Q: What does M06-SX give for Ba4BiTe2I (I4/mmm) (remark: doubtful)?
A: The electron effective mass is 0.32 m0.

Task: estimate the HSE result for Li4Sr4Bi3Sb (I4mm).
Answer: electron effective mass 0.51 m0

Task: estimate the GGA-PBEsol result for Al2 In2 N5 Sc1 (I-4m2) (on the lattice of In2GaAl2N5).
Answer: electron effective mass 0.23 m0

Task: estimate the GGA-PBEsol result for Ag1 F1 Ra1 S1 (P4/nmm) (-1.5% uniaxial strain along [001]).
Answer: electron effective mass 0.26 m0

Task: estimate the r2SCAN+D3(BJ) result for SnP2O6F2 (P-3).
Answer: electron effective mass 0.74 m0

Q: What does r²SCAN give for Ag2 F5 In1 (Cmcm) (+1% biaxial strain in the (010) plane)?
A: The electron effective mass is 0.51 m0.

Task: estimate the r2SCAN+D3(BJ) result for C$_{10}$H$_{4}$N$_{4}$S$_{4}$ (P2$_{1}$/c) (at 6 GPa).
Answer: electron effective mass 2.14 m0

Task: estimate the GGA-PBEsol result for Hg1 In1 La1 S3 (Cmcm) (-1% uniaxial strain along [100]).
Answer: electron effective mass 0.43 m0

Task: estimate the r²SCAN result for O6 P1 Sb1 Sc2 (R3m).
Answer: electron effective mass 1.15 m0

Q: What does r²SCAN give for Cd3 Hg1 S5 Zn1 (R3m)?
A: The electron effective mass is 0.13 m0.

Task: estimate the HSE result for Cs2 K1 Mg2 Te4 Tl1 (Cm) (+3% shear strain between [100] and [010]).
Answer: electron effective mass 0.42 m0

Task: estimate the TM result for Ba3 Ga3 O14 Sb1 Si2 (P321).
Answer: electron effective mass 0.42 m0

Task: estimate the r²SCAN result for As2 O2 Se3 Sr2 (C2/m) (remark: doubtful).
Answer: electron effective mass 0.32 m0

Q: What does optB86b-vdW give for TiSHCl (R3m)?
A: The electron effective mass is 1.60 m0.

Q: What does GGA-PBEsol give for Cu1 F2 Li1 Pb2 S2 (P-4m2) (-1.2% biaxial strain in the (001) plane)?
A: The electron effective mass is 0.43 m0.

Task: estimate the vdW-DF-C09 result for Ge1 O4 Sn1 (Cmmm).
Answer: electron effective mass 0.18 m0

Q: What does GGA-PBEsol give for Na4 O5 Te1 (I4)?
A: The electron effective mass is 0.47 m0.

Task: estimate the r²SCAN result for La2 O5 Se2 Sn2 (I4/mmm).
Answer: electron effective mass 0.18 m0

Q: What does TASK give for Be1 Cd1 Hg1 Se3 (Cm)?
A: The electron effective mass is 0.16 m0.

Q: What does r2SCAN+D3(BJ) give for C$_{11}$H$_{17}$NO$_{3}$ (P1) (-1.5% uniaxial strain along [001]) (remark: doubtful)?
A: The electron effective mass is 4.79 m0.

Q: What does HSE give for Ag1 Al1 Mg1 Se3 (Cm) (-3% uniaxial strain along [010], other dimensions held)?
A: The electron effective mass is 0.18 m0.

Q: What does rVV10 give for carbon dioxide (CO$_{2}$) (Pbcn)?
A: The electron effective mass is 0.71 m0.

Q: What does r2SCAN-L give for Ga2 Se1 Si1 (Aem2)?
A: The electron effective mass is 0.08 m0.

Q: What does WC give for cadmium metastannate (CdSnO$_{3}$) (R-3c)?
A: The electron effective mass is 0.14 m0.

Q: What does SCAN give for chalcopyrite CuBSe$_{2}$ (I-42d)?
A: The electron effective mass is 0.42 m0.

Q: What does r2SCAN+D3(BJ)-ATM give for Ca2 O8 Sn1 Ti2 (C2/m) (remark: doubtful)?
A: The electron effective mass is 2.21 m0.

Q: What does rVV10 give for C$_{12}$H$_{12}$N$_{2}$Te$_{2}$ (P-1) (-1.5% uniaxial strain along [001])?
A: The electron effective mass is 1.04 m0.

Task: estimate the mBJ result for H1 I2 Sc1 (R3m) (+4.5% shear strain between [1-100] and [0001]) (remark: doubtful).
Answer: electron effective mass 1.41 m0

Q: What does GFN1-xTB (tight binding) give for 3R-molybdenum disulfide (R3m) (remark: doubtful: it relaxed to a cell whose proportions differ from the given one's by over 8%)?
A: The electron effective mass is 0.80 m0.
Experiment gives MoS2 (P63/mmc) an electron mass of 0.85 m_e (approximate, electron-doped surface layer, density of order 1e13 cm-2, ARPES).

Q: What does SOGGA give for Br2 Cl1 Cs2 Hg2 I3 (Pm) (-0.8% uniaxial strain along [001])?
A: The electron effective mass is 0.56 m0.

Task: estimate the r²SCAN result for As2 Ba3 Be3 H3 P1 (R3) (+0.8% biaxial strain in the (10-10) plane) (remark: doubtful).
Answer: electron effective mass 0.80 m0

Q: What does r²SCAN give for Ag2 Rb2 Se4 Ti1 (C222)?
A: The electron effective mass is 0.93 m0.